CSV2 (#194), zirconium atom occupying a vanadium lattice site, substitution level 1/16 by r²SCAN -> DOS near EF (about ±0.4 eV) 0.651 states/eV per atom
MoNbS6V, neutral vacant sulfur site (next to 1 Nb and 2 V) in a sheet, 27-atom supercell, elemental reference states by PET-OMat-S (machine-learned potential) -> formation enthalpy 1.83 eV
Mg6PtRh2 (#164) by r2SCAN+rVV10 -> DOS near EF (about ±0.4 eV) 0.302 states/eV per atom
Y5Co2Si (Fmmm), La substituting for Y (5-fold site), 1 in 20 by r²SCAN (remark: doubtful: it includes the strain energy of another functional's geometry) -> substitution energy E_sub 0.17 eV
Se3Sn2 (#166) by rVV10 -> bulk modulus K 41 GPa
CoFePt (#187) by GGA-PBEsol -> formation enthalpy -0.06 eV atom⁻¹
C2NbTa (#166) by LAK -> DOS near EF (about ±0.4 eV) 0.322 states/eV per atom
AlZn7 (#12), neutral interstitial hydrogen, Al-rich case, periodic cell with 32 atoms by GGA-PBEsol -> formation enthalpy 0.76 eV